Calculated properties

| formula | case | method | remark | result |
|---|---|---|---|---|
| amorphous HfO2 with 6.7×10¹⁴ OH/cm² | reaction [C4H9S]* + ZrCp(NMe2)3 → NMe2* + [C4H9S]Zr(C5H5)(NMe2)2 (ZrCp(NMe2)3 = (cyclopentadienyl)tris(dimethylamido)zirconium) at a full inhibitor layer of butanethiol (bound by BuSH + OH* → C4H9S* + H2O; 3.3 per nm²), less one molecule per cell,, 1.19 nm² surface unit cell, gas-phase pressure of 10 Pa | transition-state theory on ωB97M-V//r2SCAN+rVV10 | not checked against measurements; in the adsorbed product the ligand only bridges to the surface; no saddle was found; one patch of a glass that a learned potential made; the products lie above the transition state; with estimated vibrations | log10 of the net rate per site in s⁻¹ at 150 °C, for this reaction in the absence of competing ones -8.5; log10 of the net rate per site in s⁻¹ at 250 °C, for this reaction in the absence of competing ones -9.1; log10 of the net rate per site in s⁻¹ at 350 °C, for this reaction in the absence of competing ones -7.1 |
| clean Cu(111) surface | reaction [C4H11O3Si]* + HfCp(NMe2)3 → NMe2* + [C4H11O3Si]Hf(C5H5)(NMe2)2* (HfCp(NMe2)3 = (cyclopentadienyl)tris(dimethylamido)hafnium) at a full inhibitor layer of butyltrihydroxysilane (bound by Si(nBu)(OH)3 → SiC4H11O3* + ½ H2; 5.4 per nm²), 1.48 nm² surface unit cell, gas-phase pressure of 10 Pa | transition-state theory on r2SCAN+rVV10 | not checked against measurements; a surface atom is drawn up, over an unknown barrier; an inhibitor lifts off the surface, over an unknown barrier; from a constrained structure, not a true saddle; the final products' energy is unknown; the reference layer relaxed to a lower form; with estimated vibrations | log10 of the net rate per site in s⁻¹ at 150 °C, for this reaction in the absence of competing ones -48.3; log10 of the net rate per site in s⁻¹ at 250 °C, for this reaction in the absence of competing ones -39.6; log10 of the net rate per site in s⁻¹ at 350 °C, for this reaction in the absence of competing ones -33.6 |
| clean W(110) surface | reaction Mo(C6H6)2 → C12H11Mo* + H* (by C-H scission) at a full inhibitor layer of aniline (bound by aniline → C6H6N* + ½ H2; 2.7 per nm²), 1.48 nm² surface unit cell, gas-phase pressure of 10 Pa | transition-state theory on optB88-vdW//r2SCAN+rVV10 | not checked against measurements; a structure isn't fully relaxed; assumes that the H is carried off; the inhibitors move aside, over an unknown barrier; with estimated vibrations | log10 of the net rate per site in s⁻¹ at 150 °C, for this reaction in the absence of competing ones -4.7; log10 of the net rate per site in s⁻¹ at 250 °C, for this reaction in the absence of competing ones -3.9; log10 of the net rate per site in s⁻¹ at 350 °C, for this reaction in the absence of competing ones -3.4 |
| clean Mo(110) surface | reaction [C4H9S]* + MoF6 → F* + [C4H9S]MoF5* at a full inhibitor layer of butanethiol (bound by BuSH → C4H9S* + ½ H2; 5.9 per nm²), 1.54 nm² surface unit cell, gas-phase pressure of 10 Pa | transition-state theory on rev-vdW-DF2//r2SCAN+rVV10 | not checked against measurements; each molecule is taken to wait as the bound ion; from a constrained structure, not a true saddle; the adsorbed precursor is ionized, so this holds only at about one per cell; the product can fall back, so it assumes a further step that takes 1 s; the top may be a constrained point on the way into the layer; with estimated vibrations | log10 of the net rate per site in s⁻¹ at 250 °C, for this reaction in the absence of competing ones -7.8; log10 of the net rate per site in s⁻¹ at 400 °C, for this reaction in the absence of competing ones -7.3; log10 of the net rate per site in s⁻¹ at 550 °C, for this reaction in the absence of competing ones -8.2 |